Computed values

1. O vacancy with 2 N in place of 2 O beside it near the interface of amorphous HfO2 on monolayer WSe2, 2.0 Å into the amorphous HfO2 from interface 1: HSE06+D3(BJ) (remark: one site in one model; shallow levels aren't counted; the defect moves or rebonds away from this site; a nearby site is lower; a lower state of another sort isn't counted; includes a wider rearrangement of the stack) stable charge state with the Fermi level at the VBM of monolayer WSe2 1 e, ground-state defect charge q with εF at the monolayer WSe2 conduction-band minimum 0.00 e